Computed values

r2SCAN+rVV10 predicts that the reaction Si-CH3 + HCl → Si-Cl + CH4 of one molecule with one Si-CH3 bond in a-SiCN:H with 39 at.% H (modeled as Si36N22C28H54) (at one 1.87 Å bond picked as typical, with the attacked Si bonded to 4 C, and the leaving C to 3 H and 1 Si at angles of 111°, 111° and 112° to the bond) (remark: this method missed its lab check on reaction energies; the glass is a bond-switching model) has a reaction free energy ΔG (T = 25 °C, p = 1 bar for each gas, byproduct desorbed into the gas) of -1.24 eV, a reaction free energy ΔG (T = 400 °C, p = 1 bar for each gas, byproduct desorbed into the gas) of -1.21 eV and a reaction free energy ΔG (T = 900 °C, p = 1 bar for each gas, byproduct desorbed into the gas) of -1.15 eV. r2SCAN+rVV10 predicts that the reaction Ti-O + NH3 → Ti-NH2 + H-O of one molecule with one Ti-O bond in amorphous TiO2 (at one 1.78 Å bond picked for a low transition state, with the attacked Ti bonded to 5 O, and the leaving O to 2 Ti at an angle of 131° to the bond) (remark: this method missed its lab check on reaction energies; a learned potential made the glass; other bonds change too; the search is unsure in glasses with a metal; the attacked bond doesn't fully break) has a reaction Gibbs energy at 25 °C and 1 bar partial pressure of each gas of 0.40 eV, a reaction Gibbs energy at 400 °C and 1 bar partial pressure of each gas of 1.05 eV and a reaction Gibbs energy at 900 °C and 1 bar partial pressure of each gas of 1.88 eV. r2SCAN+rVV10 gives the reaction Si-O + NH3 → Si-NH2 + H-O of one molecule with one Si-O bond in carbon-doped oxide (SiCOH) with one CH3 per Si (amorphous Si22C22O33H66 model) (at one 1.62 Å bond picked as typical, with the attacked Si bonded to 3 O and 1 C, and the leaving O to 2 Si at an angle of 150° to the bond) (remark: this method missed its lab check on reaction energies; the glass is a bond-switching model) a reaction Gibbs energy at 25 °C and 1 bar partial pressure of each gas of 0.80 eV, a reaction Gibbs energy at 400 °C and 1 bar partial pressure of each gas of 1.37 eV and a reaction Gibbs energy at 900 °C and 1 bar partial pressure of each gas of 2.06 eV. r2SCAN+rVV10 gives the reaction Hf-O + CH3OH → Hf-OCH3 + H-O of one molecule with one Hf-O bond in HfO2 in the amorphous state (at one 2.2 Å bond picked as typical, with the attacked Hf bonded to 8 O, and the leaving O to 3 Hf at angles of 103° and 144° to the bond) (remark: this method missed its lab check on reaction energies; a learned potential made the glass; other bonds change too; the search is unsure in glasses with a metal; the attacked bond doesn't fully break) a reaction Gibbs energy at 25 °C and 1 bar partial pressure of each gas of 3.87 eV, a reaction Gibbs energy at 400 °C and 1 bar partial pressure of each gas of 4.65 eV and a reaction Gibbs energy at 900 °C and 1 bar partial pressure of each gas of 5.66 eV. r2SCAN+rVV10 gives the reaction Si-OH + HF → Si-F + H2O of one molecule with one Si-OH bond in Si36O75H6 model of amorphous SiO2 with a 1:6 OH-to-Si ratio (at one 1.61 Å bond picked as typical, with the attacked Si bonded to 4 O, and the leaving O to 1 H and 1 Si at an angle of 127° to the bond) (remark: this method missed its lab check on reaction energies; the glass is a bond-switching model) a reaction free energy ΔG (T = 25 °C, p = 1 bar for each gas, byproduct desorbed into the gas) of -0.30 eV, a reaction free energy ΔG (T = 400 °C, p = 1 bar for each gas, byproduct desorbed into the gas) of -0.34 eV and a reaction free energy ΔG (T = 900 °C, p = 1 bar for each gas, byproduct desorbed into the gas) of -0.36 eV. r2SCAN+rVV10 predicts that the reaction Si-O + H2 → Si-H + H-O of one molecule with one Si-O bond in HfSiO4 in the amorphous state (at one 1.61 Å bond picked as typical, with the attacked Si bonded to 4 O, and the leaving O to 2 Si at an angle of 136° to the bond) (remark: this method missed its lab check on reaction energies; a learned potential made the glass; other bonds change too; the search is unsure in glasses with a metal; the attacked bond doesn't fully break) has a reaction Gibbs energy at 25 °C and 1 bar partial pressure of each gas of 2.35 eV, a reaction Gibbs energy at 400 °C and 1 bar partial pressure of each gas of 2.83 eV and a reaction Gibbs energy at 900 °C and 1 bar partial pressure of each gas of 3.48 eV. r2SCAN+rVV10 predicts that the reaction Si-C + NH3 → Si-NH2 + H-C of one molecule with one Si-C bond in amorphous silicon oxycarbide with 9% C and no H (modelled as Si42C10O64) (at one 1.96 Å bond picked for a low product, with the attacked Si bonded to 3 O and 1 C, and the leaving C to 4 Si at angles of 105°, 106° and 127° to the bond) (remark: this method missed its lab check on reaction energies; the glass is a bond-switching model) has a reaction Gibbs energy at 25 °C and 1 bar partial pressure of each gas of -1.45 eV, a reaction Gibbs energy at 400 °C and 1 bar partial pressure of each gas of -0.82 eV and a reaction Gibbs energy at 900 °C and 1 bar partial pressure of each gas of -0.02 eV. r2SCAN+rVV10 predicts that the reaction Si-O + HF → Si-F + H-O of one molecule with one Si-O bond in amorphous SiO2 (low density) (at one 1.62 Å bond picked for a low transition state, with the attacked Si bonded to 4 O, and the leaving O to 2 Si at an angle of 129° to the bond) (remark: this method missed its lab check on reaction energies; the glass is a bond-switching model; the attacked bond doesn't fully break) has a reaction Gibbs energy at 25 °C and 1 bar partial pressure of each gas of 0.43 eV, a reaction Gibbs energy at 400 °C and 1 bar partial pressure of each gas of 1.00 eV and a reaction Gibbs energy at 900 °C and 1 bar partial pressure of each gas of 1.74 eV. r2SCAN+rVV10 gives the reaction Si-O + HCl → Si-Cl + H-O of one molecule with one Si-O bond in organosilicate glass (SiCOH) with two methyl groups to three Si (modelled as Si27C18O45H54) (at one 1.63 Å bond picked for a low transition state, with the attacked Si bonded to 3 O and 1 C, and the leaving O to 2 Si at an angle of 140° to the bond) (remark: this method missed its lab check on reaction energies; the glass is a bond-switching model) a reaction Gibbs energy at 25 °C and 1 bar partial pressure of each gas of 0.31 eV, a reaction Gibbs energy at 400 °C and 1 bar partial pressure of each gas of 0.85 eV and a reaction Gibbs energy at 900 °C and 1 bar partial pressure of each gas of 1.54 eV. r2SCAN+rVV10 gives the reaction Ta-N + HF → Ta-F + H-N of one molecule with one Ta-N bond in Ta3N5 in the amorphous state (at one 1.91 Å bond picked for a low product, with the attacked Ta bonded to 4 N, and the leaving N to 3 Ta at angles of 109° and 133° to the bond) (remark: this method missed its lab check on reaction energies; a learned potential made the glass; other bonds change too; the search is unsure in glasses with a metal; the molecule splits at another bond first; the attacked bond doesn't fully break) a reaction Gibbs energy at 25 °C and 1 bar partial pressure of each gas of -1.46 eV, a reaction Gibbs energy at 400 °C and 1 bar partial pressure of each gas of -0.87 eV and a reaction Gibbs energy at 900 °C and 1 bar partial pressure of each gas of -0.10 eV. r2SCAN+rVV10 predicts that the reaction Si-F + HBr → Si-Br + HF of one molecule with one Si-F bond in fluorinated silicate glass (SiOF) containing 7 at.% F (Si36F8O68 cell) (at one 1.58 Å bond picked as typical, with the attacked Si bonded to F at 1.58, O at 1.60, O at 1.62 and O at 1.62 Å, and the leaving F to 1 Si) (remark: this method missed its lab check on reaction energies; the glass is a bond-switching model) has a reaction free energy ΔG (T = 25 °C, p = 1 bar for each gas, byproduct desorbed into the gas) of 0.88 eV, a reaction free energy ΔG (T = 400 °C, p = 1 bar for each gas, byproduct desorbed into the gas) of 0.89 eV and a reaction free energy ΔG (T = 900 °C, p = 1 bar for each gas, byproduct desorbed into the gas) of 0.89 eV. r2SCAN+rVV10 predicts that the reaction Si-C + HF → Si-F + H-C of one molecule with one Si-C bond in amorphous SiOCN with 11% H (modelled as Si40O40N18C10H14) (at one 1.98 Å bond picked for a low product, with the attacked Si bonded to 3 O and 1 C, and the leaving C to 2 H and 2 Si at angles of 101°, 102° and 140° to the bond) (remark: this method missed its lab check on reaction energies; the glass is a bond-switching model) has a reaction Gibbs energy at 25 °C and 1 bar partial pressure of each gas of -3.03 eV, a reaction Gibbs energy at 400 °C and 1 bar partial pressure of each gas of -2.50 eV and a reaction Gibbs energy at 900 °C and 1 bar partial pressure of each gas of -1.81 eV. r2SCAN+rVV10 gives the reaction Ga-O + H2 → Ga-H + H-O of one molecule with one Ga-O bond in InGaZnO4 in the amorphous state (at one 2.01 Å bond picked as typical, with the attacked Ga bonded to 5 O, and the leaving O to 2 Ga and 2 Zn at angles of 89°, 106° and 126° to the bond) (remark: this method missed its lab check on reaction energies; a learned potential made the glass; other bonds change too; the search is unsure in glasses with a metal; reducing the cations instead may be far more favourable) a reaction Gibbs energy at 25 °C and 1 bar partial pressure of each gas of 1.70 eV, a reaction Gibbs energy at 400 °C and 1 bar partial pressure of each gas of 2.20 eV and a reaction Gibbs energy at 900 °C and 1 bar partial pressure of each gas of 2.89 eV. r2SCAN+rVV10 predicts that the reaction Y-O + HF → Y-F + H-O of one molecule with one Y-O bond in Y2O3 in the amorphous state (at one 2.25 Å bond picked as typical, with the attacked Y bonded to 6 O, and the leaving O to 4 Y at angles of 97°, 100° and 149° to the bond) (remark: this method missed its lab check on reaction energies; a learned potential made the glass; other bonds change too; the search is unsure in glasses with a metal; the molecule falls apart with no barrier; the attacked bond doesn't fully break) has a reaction Gibbs energy at 25 °C and 1 bar partial pressure of each gas of -0.31 eV, a reaction Gibbs energy at 400 °C and 1 bar partial pressure of each gas of 0.27 eV and a reaction Gibbs energy at 900 °C and 1 bar partial pressure of each gas of 1.04 eV. r2SCAN+rVV10 predicts that the reaction Si-O + HBr → Si-Br + H-O of one molecule with one Si-O bond in P-doped amorphous SiO2 (PSG) with eight Si atoms for every P atom (simulation cell Si32P4O74) (at one 1.61 Å bond picked as typical, with the attacked Si bonded to 4 O, and the leaving O to 2 Si at an angle of 162° to the bond) (remark: this method missed its lab check on reaction energies; the glass is a bond-switching model; the attacked bond doesn't fully break) has a reaction Gibbs energy at 25 °C and 1 bar partial pressure of each gas of 1.88 eV, a reaction Gibbs energy at 400 °C and 1 bar partial pressure of each gas of 2.46 eV and a reaction Gibbs energy at 900 °C and 1 bar partial pressure of each gas of 3.20 eV. r2SCAN+rVV10 gives the reaction Si-N + NH3 → Si-NH2 + H-N of one molecule with one Si-N bond in Hf2Si2O5N2 in the amorphous state (at one 1.69 Å bond picked as typical, with the attacked Si bonded to 2 O and 2 N, and the leaving N to 3 Si at angles of 120° and 151° to the bond) (remark: this method missed its lab check on reaction energies; a learned potential made the glass; other bonds change too; the search is unsure in glasses with a metal; the attacked bond doesn't fully break) a reaction Gibbs energy at 25 °C and 1 bar partial pressure of each gas of 2.05 eV, a reaction Gibbs energy at 400 °C and 1 bar partial pressure of each gas of 2.76 eV and a reaction Gibbs energy at 900 °C and 1 bar partial pressure of each gas of 3.66 eV. r2SCAN+rVV10 predicts that the reaction Si-H + H2 → Si-H + H2 of one molecule with one Si-H bond in a-SiC:H with 42 at.% H (modeled as Si40C44H60) (at one 1.48 Å bond picked as typical, with the attacked Si bonded to H at 1.48, C at 1.84, C at 1.88 and C at 1.95 Å, and the leaving H to 1 Si) (remark: this method missed its lab check on reaction energies; the glass is a bond-switching model; an exchange, so it measures only a rearrangement of the glass) has a reaction free energy ΔG (T = 25 °C, p = 1 bar for each gas, byproduct desorbed into the gas) of 0.00 eV, a reaction free energy ΔG (T = 400 °C, p = 1 bar for each gas, byproduct desorbed into the gas) of 0.00 eV and a reaction free energy ΔG (T = 900 °C, p = 1 bar for each gas, byproduct desorbed into the gas) of 0.00 eV. r2SCAN+rVV10 gives the reaction Si-O + HF → Si-F + H-O of one molecule with one Si-O bond in carbon-doped oxide (SiCOH) with one CH3 for every three Si (amorphous Si30C10O55H30 model) (at one 1.61 Å bond picked as typical, with the attacked Si bonded to 4 O, and the leaving O to 2 Si at an angle of 132° to the bond) (remark: this method missed its lab check on reaction energies; the glass is a bond-switching model) a reaction Gibbs energy at 25 °C and 1 bar partial pressure of each gas of 0.65 eV, a reaction Gibbs energy at 400 °C and 1 bar partial pressure of each gas of 1.23 eV and a reaction Gibbs energy at 900 °C and 1 bar partial pressure of each gas of 1.97 eV. r2SCAN+rVV10 gives the reaction B-N + HF → B-F + H-N of one molecule with one B-N bond in amorphous sp² network of BN (at one 1.51 Å bond picked for a low product, with the attacked B bonded to 3 N, and the leaving N to 3 B at angles of 105° and 135° to the bond) (remark: this method missed its lab check on reaction energies; the glass is a bond-switching model; the molecule splits at another bond first) a reaction Gibbs energy at 25 °C and 1 bar partial pressure of each gas of -3.23 eV, a reaction Gibbs energy at 400 °C and 1 bar partial pressure of each gas of -2.66 eV and a reaction Gibbs energy at 900 °C and 1 bar partial pressure of each gas of -1.90 eV. r2SCAN+rVV10 gives the reaction As-As + H2O → As-OH + H-As of one molecule with one As-As bond in As2Se3 in the amorphous state (at one 2.55 Å bond picked as typical, with the attacked As bonded to 2 Se and 1 As, and the leaving As to 2 Se and 1 As at angles of 101° and 103° to the bond) (remark: this method missed its lab check on reaction energies; a learned potential made the glass; the attacked bond doesn't fully break) a reaction Gibbs energy at 25 °C and 1 bar partial pressure of each gas of 1.51 eV, a reaction Gibbs energy at 400 °C and 1 bar partial pressure of each gas of 2.09 eV and a reaction Gibbs energy at 900 °C and 1 bar partial pressure of each gas of 2.80 eV. r2SCAN+rVV10 gives the reaction Al-O + H2O → Al-OH + H-O of one molecule with one Al-O bond in amorphous Al3O3N (at one 1.79 Å bond picked as typical, with the attacked Al bonded to 2 O and 2 N, and the leaving O to 3 Al at angles of 89° and 131° to the bond) (remark: this method missed its lab check on reaction energies; a learned potential made the glass; other bonds change too; the search is unsure in glasses with a metal; the attacked bond doesn't fully break) a reaction Gibbs energy at 25 °C and 1 bar partial pressure of each gas of 1.43 eV, a reaction Gibbs energy at 400 °C and 1 bar partial pressure of each gas of 2.08 eV and a reaction Gibbs energy at 900 °C and 1 bar partial pressure of each gas of 2.92 eV. r2SCAN+rVV10 predicts that the reaction Si-N + H2O → Si-OH + H-N of one molecule with one Si-N bond in amorphous Si2N2O (at one 1.75 Å bond picked as typical, with the attacked Si bonded to 1 O and 3 N, and the leaving N to 3 Si at angles of 87° and 134° to the bond) (remark: this method missed its lab check on reaction energies; a learned potential made the glass; other bonds change too; the attacked bond doesn't fully break) has a reaction Gibbs energy at 25 °C and 1 bar partial pressure of each gas of 1.17 eV, a reaction Gibbs energy at 400 °C and 1 bar partial pressure of each gas of 1.83 eV and a reaction Gibbs energy at 900 °C and 1 bar partial pressure of each gas of 2.67 eV. r2SCAN+rVV10 predicts that the reaction Si-C + HCl → Si-Cl + H-C of one molecule with one Si-C bond in organosilicate glass (SiCOH) with 25% of its bridges as Si-CH2-Si (Si32C16O48H32 model) (at one 1.85 Å bond picked as typical, with the attacked Si bonded to 2 O and 2 C, and the leaving C to 2 H and 2 Si at angles of 110°, 110° and 111° to the bond) (remark: this method missed its lab check on reaction energies; the glass is a bond-switching model) has a reaction Gibbs energy at 25 °C and 1 bar partial pressure of each gas of 0.49 eV, a reaction Gibbs energy at 400 °C and 1 bar partial pressure of each gas of 1.05 eV and a reaction Gibbs energy at 900 °C and 1 bar partial pressure of each gas of 1.77 eV. r2SCAN+rVV10 gives the reaction Zr-O + H2O → Zr-OH + H-O of one molecule with one Zr-O bond in Zr2Al2O7 in the amorphous state (at one 2.18 Å bond picked for a low transition state, with the attacked Zr bonded to 6 O, and the leaving O to 3 Zr at angles of 104° and 133° to the bond) (remark: this method missed its lab check on reaction energies; a learned potential made the glass; other bonds change too; the search is unsure in glasses with a metal; the attacked bond doesn't fully break) a reaction Gibbs energy at 25 °C and 1 bar partial pressure of each gas of 0.07 eV, a reaction Gibbs energy at 400 °C and 1 bar partial pressure of each gas of 0.71 eV and a reaction Gibbs energy at 900 °C and 1 bar partial pressure of each gas of 1.52 eV. r2SCAN+rVV10 predicts that the reaction Mg-O + HF → Mg-F + H-O of one molecule with one Mg-O bond in MgSiO3 in the amorphous state (at one 2.03 Å bond picked as typical, with the attacked Mg bonded to 5 O, and the leaving O to 1 Si and 2 Mg at angles of 121° and 124° to the bond) (remark: this method missed its lab check on reaction energies; a learned potential made the glass; other bonds change too; the search is unsure in glasses with a metal; the molecule falls apart with no barrier; the attacked bond doesn't fully break) has a reaction Gibbs energy at 25 °C and 1 bar partial pressure of each gas of -0.13 eV, a reaction Gibbs energy at 400 °C and 1 bar partial pressure of each gas of 0.45 eV and a reaction Gibbs energy at 900 °C and 1 bar partial pressure of each gas of 1.21 eV. r2SCAN+rVV10 gives the reaction Si-N + H2O → Si-OH + H-N of one molecule with one Si-N bond in amorphous Si28B24N54C8H10 cell representing SiBCN with 8 at.% H (at one 1.74 Å bond picked as typical, with the attacked Si bonded to 4 N, and the leaving N to 1 B and 2 Si at angles of 116° and 121° to the bond) (remark: this method missed its lab check on reaction energies; the glass is a bond-switching model; other bonds change too; this glass's gap and easiest reactions may be those of defects; the attacked bond doesn't fully break) a reaction Gibbs energy at 25 °C and 1 bar partial pressure of each gas of 1.24 eV, a reaction Gibbs energy at 400 °C and 1 bar partial pressure of each gas of 1.89 eV and a reaction Gibbs energy at 900 °C and 1 bar partial pressure of each gas of 2.73 eV. r2SCAN+rVV10 predicts that the reaction Ti-O + H2O → Ti-OH + H-O of one molecule with one Ti-O bond in amorphous TiSi2O6 (at one 2.18 Å bond picked for a low transition state and for a low product, with the attacked Ti bonded to 6 O, and the leaving O to 3 Ti at angles of 92° and 98° to the bond) (remark: this method missed its lab check on reaction energies; a learned potential made the glass; other bonds change too; the search is unsure in glasses with a metal) has a reaction Gibbs energy at 25 °C and 1 bar partial pressure of each gas of -1.08 eV, a reaction Gibbs energy at 400 °C and 1 bar partial pressure of each gas of -0.45 eV and a reaction Gibbs energy at 900 °C and 1 bar partial pressure of each gas of 0.35 eV. r2SCAN+rVV10 predicts that the reaction Zr-O + H2O → Zr-OH + H-O of one molecule with one Zr-O bond in ZrO2 in the amorphous state (at one 1.99 Å bond picked for a low transition state, with the attacked Zr bonded to 6 O, and the leaving O to 2 Zr at an angle of 119° to the bond) (remark: this method missed its lab check on reaction energies; a learned potential made the glass; other bonds change too; the search is unsure in glasses with a metal; the attacked bond doesn't fully break) has a reaction Gibbs energy at 25 °C and 1 bar partial pressure of each gas of -0.05 eV, a reaction Gibbs energy at 400 °C and 1 bar partial pressure of each gas of 0.60 eV and a reaction Gibbs energy at 900 °C and 1 bar partial pressure of each gas of 1.42 eV. r2SCAN+rVV10 gives the reaction Si-O + H2O → Si-OH + H-O of one molecule with one Si-O bond in Zn2SiO4 in the amorphous state (at one 1.62 Å bond picked as typical, with the attacked Si bonded to 4 O, and the leaving O to 1 Si and 2 Zn at angles of 120° and 141° to the bond) (remark: this method missed its lab check on reaction energies; a learned potential made the glass; other bonds change too; the search is unsure in glasses with a metal; the attacked bond doesn't fully break) a reaction Gibbs energy at 25 °C and 1 bar partial pressure of each gas of 0.82 eV, a reaction Gibbs energy at 400 °C and 1 bar partial pressure of each gas of 1.46 eV and a reaction Gibbs energy at 900 °C and 1 bar partial pressure of each gas of 2.28 eV. r2SCAN+rVV10 gives the reaction Si-O + H2O → Si-OH + H-O of one molecule with one Si-O bond in borosilicate glass with four B to 15 Si (modelled as Si30B8O72) (at one 1.62 Å bond picked for a low transition state, with the attacked Si bonded to 4 O, and the leaving O to 2 Si at an angle of 149° to the bond) (remark: this method missed its lab check on reaction energies; the glass is a bond-switching model) a reaction Gibbs energy at 25 °C and 1 bar partial pressure of each gas of 0.11 eV, a reaction Gibbs energy at 400 °C and 1 bar partial pressure of each gas of 0.69 eV and a reaction Gibbs energy at 900 °C and 1 bar partial pressure of each gas of 1.42 eV. r2SCAN+rVV10 gives the reaction B-O + H2O → B-OH + H-O of one molecule with one B-O bond in amorphous Si28B6P4O75 (BPSG, 3 B : 2 P : 14 Si) (at one 1.36 Å bond picked for a low product, with the attacked B bonded to 3 O, and the leaving O to 1 B and 1 Si at an angle of 149° to the bond) (remark: this method missed its lab check on reaction energies; the glass is a bond-switching model; other bonds change too) a reaction Gibbs energy at 25 °C and 1 bar partial pressure of each gas of -0.37 eV, a reaction Gibbs energy at 400 °C and 1 bar partial pressure of each gas of 0.21 eV and a reaction Gibbs energy at 900 °C and 1 bar partial pressure of each gas of 0.94 eV. r2SCAN+rVV10 predicts that the reaction Al-O + H2O → Al-OH + H-O of one molecule with one Al-O bond in HfAl2O5 in the amorphous state (at one 1.96 Å bond picked as typical, with the attacked Al bonded to 6 O, and the leaving O to 4 Al at angles of 92°, 102° and 166° to the bond) (remark: this method missed its lab check on reaction energies; a learned potential made the glass; other bonds change too; the search is unsure in glasses with a metal; the molecule falls apart with no barrier) has a reaction Gibbs energy at 25 °C and 1 bar partial pressure of each gas of 1.05 eV, a reaction Gibbs energy at 400 °C and 1 bar partial pressure of each gas of 1.77 eV and a reaction Gibbs energy at 900 °C and 1 bar partial pressure of each gas of 2.72 eV.